Simulation summary

crystal	space group	system	functional	volume [Å³/atom]
monoclinic IrPt3Si4	Pm, No. 6	uniaxial [001] strain of -1%	DFT-PBEsol	15